Computed values

La6PdAg2 [Amm2, no. 38] by r2SCAN → average QTAIM atomic volume of La 29.7 Å^3, average QTAIM atomic volume of Pd 29.5 Å^3, average QTAIM atomic volume of Ag 33.5 Å^3
TaNbS4 [P-6m2] by r2SCAN+rVV10 → avg. Bader charge (Ta) 1.87 e, avg. Bader charge (Nb) 1.73 e, avg. Bader charge (S) -0.90 e